Calculated properties

DFT (PBEsol) predicts that In2Ga3As4Sb in R3m (remark: without LO-TO splitting) has a maximum zone-center phonon frequency (no LO-TO splitting) of 251 cm^-1.

rigid-ion Morse (force field) predicts that ScZnAlO4 in R3m (remark: without LO-TO splitting) has a maximum zone-center phonon frequency (no LO-TO splitting) of 795 cm^-1.

DFT (PBE) gives TaWMo2 in Fm-3m (remark: without LO-TO splitting) a maximum zone-center phonon frequency (no LO-TO splitting) of 229 cm^-1.

PET-MAD-S 1.6 (machine-learned potential) predicts that Pt2Cu3 in R-3m (remark: without LO-TO splitting) has a maximum zone-center phonon frequency (no LO-TO splitting) of 251 cm^-1.

EAM (force field) gives Ti2CuAl in Pmmm (remark: doubtful: it relaxed to a cell whose proportions differ from the given one's by over 8%; without LO-TO splitting) a maximum zone-center phonon frequency (no LO-TO splitting) of 297 cm^-1.

PET-OMat-S+D3(BJ) (machine-learned potential) gives GeSSe in P3m1 (remark: without LO-TO splitting) a maximum zone-center phonon frequency (no LO-TO splitting) of 348 cm^-1.

DFT (PBE) predicts that SnGeSi4 in Imm2 (remark: without LO-TO splitting) has a maximum zone-center phonon frequency (no LO-TO splitting) of 446 cm^-1.

MACE-MPA-0 (machine-learned potential) gives FeCoNi in P2/m (remark: without LO-TO splitting) a maximum zone-center phonon frequency (no LO-TO splitting) of 258 cm^-1.